SevenNet-0+D3(BJ) (machine-learned potential) gives MgZnCd2S2Se2 (space group Pm, #6) a cell volume per atom of 24.6 Å³ per atom.
DFT-HSE06 predicts that YAP (YAlO3) (at 9 GPa) has a calculated band gap Eg of 7.43 eV.